First-principles data

Task: estimate the r2SCAN meta-GGA result for Al3 Hf2 Ni1 Pt2 Ti1 (Amm2).
Answer: volume per atom 16.3 Å³ per atom

Q: What does HSE06 hybrid DFT give for InSiO3 (P-31m)?
A: The lattice constant a is 4.744 Å, the lattice constant c is 6.818 Å, the calculated density is 4.771 g/cm³, the mean nearest-neighbour distance is 1.841 Å and the minimum interatomic distance is 1.779 Å.

Q: What does r2SCAN meta-GGA give for the (100) surface of Sr2CdAs2 (Cmc21) (8.8 Å film)?
A: The surface energy is 0.92 J/m².

Q: What does r2SCAN meta-GGA give for the (100) surface of Mg3Ru (I4/mmm) (6.1 Å film) (remark: doubtful: the cell's symmetry or starting geometry may have kept it from a lower structure)?
A: The electronic DOS in a window of about ±0.2 eV centered on the Fermi energy is 0.848 states/eV per atom.